Simulation summary

With DFT (r2SCAN), we obtain for an additional S atom in a-WN (in one cell, at the highest saddle of the easiest endless path, with nearby atoms N 1.62, W 2.19, W 2.19, W 2.73 Å away) (remark: a learned potential made the glass) a Bader charge of S of 0.01 e, a rough partial volume of S of 24.5 Å³ and a largest displacement of a host atom (one of W) of 1.61 Å. With DFT (r2SCAN), we obtain for a vacancy of S next to interstitial H in zinc-blende ZnS (F-43m) (charge +1, atom: S with 4 Zn at 2.25 to 2.37 Å, 3.8 Å from the defect) a Bader charge of S (ground state) of -0.93 e and a change in the Bader charge of S (from the perfect crystal) of 0.01 e. With DFT (r2SCAN), we obtain for sulfur interstitial migration in TaN (No. 187) (at rest S takes a site of N and pushes that atom out, at the highest saddle for diffusion within the (001) plane, S next to 3 N and 3 Ta) a Bader charge of S of -0.84 e and a Bader volume of S of 11.4 Å³. Calculations on a sulfur-for-oxygen substitution paired with a nitrogen-for-oxygen substitution in monoclinic Ga2O3 (charge -1, on the O site with 4 Ga at 1.87 to 2.07 Å and the O site with 3 Ga at 1.84 to 1.94 Å, atom: S with 3 Ga at 2.16 to 2.31 Å, part of the defect) with DFT (r2SCAN) yield a Bader charge of S (ground state) of -1.00 e.